With HISS, we obtain for Al on Si's site next to C on Si's site in alpha-quartz SiO2 (space group P3221) (net spin 1 μB at charge 0 and 0 μB at charge -1) (remark: one vibration describes it poorly; such values missed their lab check) a HR factor, q = 0, starting at the q = -1 geometry of 57, an effective phonon energy at charge 0, 0/-1 configuration coordinate of 30 meV, a HR factor, q = -1, starting at the q = 0 geometry of 36, an effective phonon energy at charge -1, 0/-1 configuration coordinate of 71 meV and a photoluminescence linewidth at 0 K for recombination of a conduction-band electron with the defect in charge state 0 of 0.54 eV.

With r2SCAN, we obtain for a B_C-H_i pair in 4H-silicon carbide (at a cubic (k) C lattice site, total spin moment 1 μB in the -1 charge state and 0 μB in the -2 charge state) (remark: one charge is never the lowest (negative U); the pair isn't bound at some charges; one vibration describes it poorly; from an extrapolated curve; such values missed their lab check) a HR factor, q = -2, starting at the q = -1 geometry of 17.